compound	space group	system	theory	remark	result
gas-phase reaction Mo(NtBu)2(NMe2)2 + H2 → Mo(NtBu)2H(NMe2) + HNMe2	-	-	PBE0-D3(BJ)	not checked against measurements	reaction enthalpy change, ΔH_rxn (298 K) 46.8 kJ mol⁻¹; ΔS_rxn at 298 K and 1 bar 55 J/(mol K)
InGaZnO4 (amorphous, low density, 5.24 g/cm³)	-	Zn atom (bonded to 4 O and 1 H; to 4 O without the defect; 1.90 Å from the defect) at an O vacancy holding one H (charge +1; as H on metal; the missing O was bonded to 2 In, 1 Ga and 1 Zn; nearest metals Ga at 1.8 Å, Zn at 2.0 Å, In at 2.5 Å, In at 3.1 Å and In at 3.7 Å)	r2SCAN	not checked against measurements; a learned potential made the glass; without the cell's charged background, about 0.2 eV higher per unit of positive charge; with the core hole its sign may differ	initial-state chemical shift of the Zn 1s binding energy from its mean in the defect-free film 0.28 eV; initial-state chemical shift of the Zn 1s XPS binding energy from the same atom's defect-free value -0.37 eV
Al2O3 on Ga-terminated GaSb(001)	-	Sb atom (bonded to 4 Ga at 2.63 to 2.67 Å; 8.1 Å into the GaSb from the interface) in a stack	HSE06 ΔSCF	atoms' shifts narrowly missed their lab check; one small model of the interface	Sb 3d BE shift (reference: mean peak position inside the GaSb) 0.00 eV
InP (F-43m) with C on 6.25% of the P sites (1.2×10²¹ cm⁻³)	-	periodic array of neutral dopants, at the undoped r2SCAN+rVV10 lattice, no spin-orbit coupling	HSE06 on r²SCAN geometries	this method missed its lab check	theoretical ΔE_g (undoped host, same hole density, jellium background) -0.009 eV; blue shift of the absorption edge of the undoped host at the same hole concentration in jellium 0.531 eV; optical effective mass of the undoped host with the same number of holes in a jellium background 0.523 m_e; unscreened plasma frequency ħω_p (undoped host, same hole density, compensating jellium) 1.80 eV
AuAl	P21/m	stoichiometric crystal, cell with β = 92°	RPBE + transition-state theory with r²SCAN vibrations	the same calculation in r2SCAN missed its lab check on diffusion in compounds; a lower path may exist	Arrhenius activation energy at 300 °C of the net-transport (not tracer) diffusivity of whole formula units (across (100)) 1.76 eV; log10 of the net-transport (not tracer) diffusivity of whole formula units in cm²/s at 100 °C (across (100)) -24.1; log10 of the net-transport (not tracer) diffusivity of whole formula units in cm²/s at 300 °C (across (100)) -15.9; log10 of the net-transport (not tracer) diffusivity of whole formula units in cm²/s at 400 °C (across (100)) -13.6
clean W(110) surface	-	C atom (in CH3; bonded to 3 H, and to 3 W of the surface) of reacted SiMe2(NMe2)2 (split into C5H15N2Si (on W) and CH3 (on W)), coverage 0.88 per nm²	r²SCAN ΔSCF on r²SCAN+rVV10 geometries	not checked against measurements; other products may be lower	C 1s core-electron binding energy shift (ΔCEBE) from C attached to 3 H and one Si in an isolated SiMe2(NMe2)2 molecule after adding the work function of the surface without adsorbate -0.16 eV; initial-state part of the C 1s shift (relative to C bonded to 3 H and Si in gaseous SiMe2(NMe2)2, after adding the adsorbate-free surface's work function) 2.98 eV; final-state (screening) part of the C 1s shift (relative to C bonded to 3 H and Si in gaseous SiMe2(NMe2)2, after adding the adsorbate-free surface's work function) -3.14 eV
hexafluorobutadiene adsorbed on bare Ti(0001)	-	coverage 0.84 per nm², reacted: split into 5 × F (on Ti) and C4F (on Ti), 5 C-F bonds opened	rev-vdW-DF2	the same calculation in r2SCAN+rVV10 missed its lab check; the program warned about an electronic state; other products may be lower	energy of reactive adsorption from the gas phase, negative for exothermic adsorption -19.48 eV
cation-codoped polar orthorhombic Hf0.5Zr0.5O2 containing Al (12.5% of cation sites) and Nb (12.5% of cation sites)	-	stress-free, one quasi-random Hf12Zr12Al4Nb4O64 cell	r²SCAN+rVV10	-	Born effective charge Z* of Al (average) 3.40 e; Born effective charge Z* of Hf (average) 5.28 e; Born effective charge Z* of Zr (average) 5.31 e; Born effective charge Z* of Nb (average) 6.11 e; Born effective charge Z* of O (average) -2.58 e
isolated system of one neutral calcium atom and one neutral mercury atom	-	lowest electronic state found, relative to the separate atoms	scalar-relativistic PBE0	not checked against measurements	interaction energy at a separation of 0.7 Å 717.5 eV; interaction energy at a separation of 0.8 Å 428.5 eV; interaction energy at a separation of 0.9 Å 265.9 eV; interaction energy at a separation of 1 Å 170.8 eV; interaction energy at a separation of 1.1 Å 112.5 eV; interaction energy at a separation of 1.2 Å 75.53 eV
amorphous SiO2 with 4.1 OH per 100 Å² of surface	-	tricarbonyl(trimethylenemethane)ruthenium adsorbed on a full inhibitor layer of 2,2,6,6-tetramethyl-3,5-heptanedione (enol) (bound by Hthd + OH* → C11H19O2* + H2O; 1.4 per nm²), 1.45 nm² cell	r²SCAN+rVV10	one patch of a glass that a learned potential made; the reference layer relaxed to a lower form; the slab has a lower form	d_min(Ru_molecule–H_inhibitor) 3.20 angstrom; height of the precursor's Ru relative to the undisturbed layer's topmost non-H atom 0.3 angstrom; sum of the Bader net atomic charges over the adsorbed molecule 0.00 e
an isolated pair of neutral B and Cu atoms	-	lowest electronic state found, relative to the separate atoms	scalar-relativistic Hartree-Fock	not checked against measurements	interaction energy at a separation of 1.4 Å 3.229 eV; interaction energy at a separation of 1.5 Å 1.800 eV; interaction energy at a separation of 1.6 Å 0.844 eV
Ge:As (Fd-3m, [As] = 2.0×10²⁰ cm⁻³, 0.463% of Ge sites)	-	periodic array of neutral dopants, at the undoped r2SCAN lattice, no spin-orbit coupling, conduction band edge taken at L	LAK on r²SCAN geometries	not checked against measurements	height of the zone-center valley above the bottom of the conduction band in the pure host 0.032 eV; conduction valley shift (E_Γ − E_c)_doped − (E_Γ − E_c)_undoped -0.071 eV; energy above the CBM of the electron valley 0.81 of the way from the zone center to X, without doping 0.301 eV; doping-induced shift of the conduction band valley at 0.81 of the way from Γ to X relative to the band edge 0.003 eV
3C-carborundum	-	iridium-for-silicon substitution, in the growth that favours it most, with chemical potentials relative to the elements of -0.87 eV for Ir and -0.59 eV for Si	r²SCAN with HSE06 band edges	not checked against measurements	formation energy E_f of the defect with charge +2 for a Fermi level at the top of the valence band 2.99 eV; formation energy E_f of the defect with charge +1 for a Fermi level at the top of the valence band 3.00 eV; formation energy E_f of the defect with charge 0 for a Fermi level at the top of the valence band 5.01 eV; formation energy E_f of the defect with charge -1 for a Fermi level at the top of the valence band 7.39 eV; formation energy E_f of the defect with charge -2 for a Fermi level at the top of the valence band 10.28 eV; formation energy with the Fermi level at midgap 4.12 eV
(001) SnF4	-	reaction Sn* + F* + Ga(NMe2)3(g) → Sn(NMe2)* + GaF(NMe2)2(g) at a top Sn atom (originally bonded to 6 F), 1.65 nm² cell	rev-vdW-DF2//r²SCAN+rVV10	not checked against measurements	reaction energy of the ligand uptake step -0.77 eV
diamond-cubic Ge	Fd-3m	Ti on Ge's site, net spin 1 μB at charge -1 and 2 μB at charge -2, in a metastable form at charge -1	DD-r²SCAN	it has rearranged away from the named sites; a lower state was found; one charge would lose its carrier to a band; this level is far from its measurements; from an extrapolated curve; such barriers missed their lab check, and real ones can be far lower	classical electron trapping barrier from configuration-coordinate potential energy curves, defect charge -1 before capture 0.12 eV
elementary step *TiNI → *TiN + *I over N/Ti-terminated TiN(100)	-	-	harmonic transition-state theory on optB88-vdW//rev-vdW-DF2	the same calculation in rev-vdW-DF2 missed its lab check on barriers; no saddle was found on the path	decadic logarithm of the forward rate coefficient in s⁻¹ at 200 °C 2.3; decadic logarithm of the forward rate coefficient in s⁻¹ at 300 °C 4.2; decadic logarithm of the forward rate coefficient in s⁻¹ at 400 °C 5.6; log10 of the backward rate constant in site⁻¹ s⁻¹ at 300 °C and unit coverages 12.5
amorphous 2:1:2 indium-gallium-zinc oxide	-	O atom (bonded to 2 Ga and 1 Zn; 3.62 Å from the defect) at interstitial H (charge +1; as a hydroxyl; nearest metals Ga at 2.4 Å, In at 2.4 Å, In at 2.7 Å, Zn at 2.8 Å and Zn at 3.0 Å)	r2SCAN	such values missed their lab check; a learned potential made the glass	¹⁷O quadrupole coupling C_Q (eQV_zz/h) 4.60 MHz; η_Q 0.31
AlN(10-10) terminated by Al–NH2 and N–H groups (one per surface Al and N, respectively)	-	reaction N-AlMe2* + N → N-AlMe(CH2)* + NH (hydrogen abstraction by a radical; following N-H* + AlMe3 → N-AlMe2* + CH4; the grafted Al is bonded to one N and one NH2 of the surface), 0.93 nm² cell	rev-vdW-DF2//r²SCAN+rVV10	not checked against measurements; no other adsorption site was searched	adsorption energy E_ads of the reactant (negative = exothermic) -0.12 eV
CO2(ads) → CO(ads) + O(ads) on NiAl(110) with mixed Al/Ni termination	-	-	harmonic transition-state theory on RPBE//rev-vdW-DF2	-	log10 of the backward rate constant in site⁻¹ s⁻¹ at 300 °C and unit coverages 0.9; log10 γ at 300 °C, γ = reaction probability per gas-surface collision -9.6
single layer of MoS2	-	one impact of a neutral 15 eV Ar atom, incident along the normal, aimed at a point 0.1 Å from the highest atom, which is S, on a line that passes 0.10 Å from S at the top and 1.73 Å from Mo 1.6 Å below the top, slab at 0 K, depths below the host's highest atom, negative above it	r²SCAN molecular dynamics	one trajectory, not a mean	kinetic energy carried by the projectile 94.8 fs into the trajectory 0.87 eV; kinetic energy carried by the projectile 124.6 fs into the trajectory 1.18 eV; kinetic energy carried by the projectile 150 fs into the trajectory 1.20 eV
CaGeNi	P4/nmm	r2SCAN structure	HSE06 + Boltzmann transport with a constant relaxation time	the same calculation in r2SCAN missed its lab check on Hall coefficients for a constant mean free path; so anisotropic that a polycrystal's value can lie far from the mean	295 K ordinary Hall coeff. (low field, B along a, − for electrons, + for holes) 1.33 ×10⁻¹⁰ m³/C; low-field ordinary Hall coefficient R_H at 295 K for B ∥ c 1.74 ×10⁻¹⁰ m³/C; orientationally averaged weak-field ordinary Hall coefficient at 295 K 1.47 ×10⁻¹⁰ m³/C
pristine anatase TiO2(101)	-	reaction HfCl3* → HfCl2* + Cl* (further dissociation; following HfCl4 → HfCl3* + Cl*; the grafted Hf is bonded to three O of the surface), 1.16 nm² cell	r²SCAN+rVV10	-	R(Hf-Cl) in the transition-state geometry, bond broken 3.07 angstrom; lower limit of the transition-state imaginary frequency 48 1/cm
Nb–I bond cleavage in adsorbed NbI, leaving Nb* and I*, on NbSi2(10-12) with Si termination	-	-	RPBE//rev-vdW-DF2	-	forward activation barrier from the adsorbed reactant 0.96 eV
gas-phase reaction PH2(OiPr) → PH + iPrOH	-	-	r²SCAN-D4//PBE0-D3(BJ)	not checked against measurements; the products need a change of spin	ΔH‡_298K for a single step 249.4 kJ mol⁻¹
WOBr⁺ + O + 2e⁻ channel in electron ionization of gaseous WO2Br	-	-	B2GP-PLYP-D3(BJ)//ωB97X-D3(BJ)	not checked against measurements	thermodynamic energy threshold E_thr at 0 K 15.57 eV
wurtzite AlN with 16.7% Zn and 8.33% Ta on the cation sublattice	-	stress-free, one quasi-random Al36Zn8Ta4N48 cell	r²SCAN+rVV10	-	crystal volume per cation-sublattice site 21.80 Å^3; axial ratio 1.595; mean wurtzite internal parameter u 0.3816
wurtzite-structure ZnO with an overall cation-site Mg fraction of 50% and the dopants placed only in every other basal plane	-	stress-free, Zn24Mg24O48 cell, single domain	PBEsol	not checked against measurements	stiffness matrix element C11 198 GPa; stiffness matrix element C12 112 GPa; stiffness matrix element C13 99 GPa; stiffness matrix element C33 170 GPa; stiffness matrix element C44 43 GPa
isolated system of one neutral phosphorus atom and one neutral hafnium atom	-	lowest electronic state found, relative to the separate atoms	scalar-relativistic ωB97M-V	not checked against measurements; lacks spin-orbit coupling, which matters here	interaction energy at a separation of 0.9 Å 191.2 eV; interaction energy at a separation of 1 Å 120.8 eV; interaction energy at a separation of 1.1 Å 76.49 eV; interaction energy at a separation of 1.2 Å 48.80 eV; interaction energy at a separation of 1.3 Å 31.36 eV; interaction energy at a separation of 1.4 Å 19.44 eV
aqueous Ge-H scission on germanium (GeH(GeH3)(OH)-H cluster) with F⁻ as the etching species	-	3 further explicit waters, etchant at 1 mol/L, associative path	ωB97M-V/SMD//B3LYP-D4	this method missed its lab check; the change with temperature is unreliable; rough, as its top isn't a saddle; ωB97M-V's barriers for Ge and SiGe are far above those from measured etch rates	largest free energy barrier at 80 °C measured from the reactants or any preceding minimum 156.9 kJ mol⁻¹; log10 of the pseudo-first-order Eyring rate constant per bond in s⁻¹ at 80 °C and 1 mol/L etchant -10.3
the reaction Ni(CO)4(g) + SiH3CH3(g) → NiSi(s) + 4 CO(g) + H2(g) + CH4(g)	-	-	rev-vdW-DF2	this method missed its lab check, putting depositions too far uphill	ΔE_el for the reaction 1.39 eV; reaction free energy ΔG(T = 200 °C, p_i = 1 bar for each gas) -1.18 eV; reaction free energy ΔG(T = 300 °C, p_i = 1 bar for each gas) -1.68 eV; reaction free energy ΔG(T = 400 °C, p_i = 1 bar for each gas) -2.17 eV
clean RuAl(110) slab	-	Si atom (bonded to 3 H and N) of intact adsorbed SiH3(NEt2), coverage 1.00 per nm²	PBEsol ΔSCF on r²SCAN+rVV10 geometries	not checked against measurements; at best metastable, as a reacted form is lower; the hole is probably overscreened in this small cell; a charge-transfer final state, so the main line may lie higher	core-level Si 2p3/2 binding-energy shift (relative to Si bonded to 3 H and N in gaseous SiH3(NEt2), after adding the adsorbate-free surface's work function) -0.50 eV
isolated system of one neutral indium atom and one neutral tin atom	-	lowest electronic state found, classical scattering by the repulsive part of the potential, by centre-of-mass energy	scalar-relativistic LDA	not checked against measurements	transport cross section at 100 eV 5.38 Å²; transport cross section at 300 eV 3.56 Å²; transport cross section at 1000 eV 2.01 Å²; transport cross section at 3000 eV 1.09 Å²